ordered PtSSe₀.₈Te₀.₂ in P3m1, neutral Se vacancy (site 4 of 4), 45-atom cell / HSE06+D3(BJ) / near-Fermi-level density of states (DOS, window half-width ≈ 0.4 eV): 0.205 states/eV per atom
Au₅BiCu in P4/mmm / DFT (LDA) / near-Fermi-level density of states (DOS, window half-width ≈ 0.4 eV): 0.366 states/eV per atom
Cl₃SnTl in R3c, neutral Sn-on-Tl antisite defect, 30-atom cell / hybrid DFT (HSE06) / theoretical largest gap near EF: 1.514 eV / theoretical occupied-unoccupied gap: 1.168 eV / total spin magnetic moment of the cell: 1 μ_B / largest local spin magnetic moment μ_spin: 0.290 μ_B
F₇SrTa in P2₁/m, substitutional Se on the F site (site 3 of 5), 1 in 28 / hybrid DFT (HSE06) (remark: doubtful) / theoretical largest gap near EF: 2.484 eV
Ba₃O₁₂Ta₄ in Im3̄m / MACE-MPA-0 (machine-learned potential) / VRH shear modulus G: 95.83 GPa / Young's modulus (Voigt–Reuss–Hill average): 242.9 GPa / elastic stiffness constant C11: 329.8 GPa / elastic stiffness constant C12: 95.88 GPa / elastic stiffness constant C44: 83.85 GPa / Poisson's ratio from the Hill-averaged bulk and shear moduli: 0.267
C₉LaW₈ in Cc, middle pair / BEEF-vdW / near-Fermi-level density of states (DOS, window half-width ≈ 0.4 eV): 0.380 states/eV per atom
Ca4Tl4S4Br3Cl in R3m / vdW-DF-C09 (remark: doubtful: it includes the strain energy of another functional's geometry) / formation energy from the elements: -1.78 eV/atom
Pd₃S₂Sn₂ in I2₁3, neutral Sn-on-S antisite defect, 28-atom cell / DFT (r2SCAN) / near-Fermi-level density of states (DOS, window half-width ≈ 0.4 eV): 0.340 states/eV per atom
Cu₂Ga₂ScY (112̄0) surface in P3̄m1, 8.5 Å film / HSE12 / theoretical energy gap: 0.00 eV
ClI₂Sc in C2/m, 2D sheet, 1 layer / HISS / theoretical Eg^dir: 3.947 eV
Ge3C2 in Imm2 / DFT (r2SCAN) / atomic volume: 13.7 Å³ per atom
rutile HfO₂, neutral Hf vacancy, 24-atom cell, Hf-rich / DFT-PBEsol (remark: doubtful: two programs disagree under PBEsol) / E_f: 17.68 eV
C₅Nb₂Ti₃ in C2/m / DFT-PBEsol / formation energy from the elements: -0.84 eV/atom
CdGePAs in Cc, (010) surface, 16.5 Å film / HSEsol / conduction band minimum below the vacuum level: 4.25 eV
PRhZr in Pnma, substitutional Au on the Rh site, 1 in 8 / DFT-PBEsol / substitution energy: 2.26 eV
Ag₃Te in Pm3̄m, neutral Ag vacancy, 32-atom cell / DFT (r2SCAN) / mean radial shift ⟨Δr⟩ of the defect's first neighbours (negative if inward): 0.014 angstrom / maximum atomic displacement in the host lattice: 0.129 angstrom
Pt₃RuSi₄Zr₂ in P4̄m2, substitutional Sc on the Zr site, 1 in 8 / DFT-PBEsol / near-Fermi-level density of states (DOS, window half-width ≈ 0.4 eV): 0.368 states/eV per atom
AlBiO₃, film, in (100) orientation,, about 8 Å thick (on the ordered crystal's own axes), with La for the outermost Bi / DFT-PBEsol / conduction band minimum below the vacuum level: 2.86 eV
Cu2GeSe3 in Cm, P substituting for Ge, 1 in 5 / SG4 / near-Fermi-level density of states (DOS, window half-width ≈ 0.4 eV): 0.252 states/eV per atom
Ag₅Ga₃Sr₂ in P4̄m2, neutral Ga-on-Ag antisite defect (site 2 of 4), 30-atom cell, from the pure elements / hybrid DFT (HSE06) (remark: doubtful: it includes the strain energy of another functional's geometry) / E_f: -0.20 eV
GaLaPd₂ (112̄0) surface in R3̄m, 4.4 Å film / rev-vdW-DF2 (remark: doubtful: it includes the strain energy of another functional's geometry) / surface energy σ: 1.22 J m⁻²
Au₂MgScSi₂ in Amm2, substitutional Ge on the Si site, 1 in 8 / HSE12 / near-Fermi-level density of states (DOS, window half-width ≈ 0.4 eV): 0.236 states/eV per atom
O₆Ta₂Zn (001) surface in P4₂/mnm, 18.3 Å film / DFT-PBEsol / ionization potential (IP): 7.14 eV
S₃TaTeW in P1, neutral W-on-S antisite defect (site 5 of 6), 24-atom cell / r²SCAN+rVV10 / mean radial shift ⟨Δr⟩ of the defect's first neighbours (negative if inward): -0.070 angstrom / maximum atomic displacement in the host lattice: 0.257 angstrom